Computed values

At the TASK level, an interstitial C defect in the near-interface region of a SiO2/4H-SiC(11-20) stack (in SiO2 (amorphous), d = 2.2 Å from interface 1, bonded neighbours 1 O + 1 Si and 1 O + 2 Si in charge states +2 and -2, respectively) (remark: one site in one model; shallow levels aren't counted; includes a wider rearrangement of the stack) shows a stable charge state at the VBM of 4H-SiC of 1 e and a stable charge q for a Fermi energy at the 4H-SiC conduction-band edge of 0.00 e.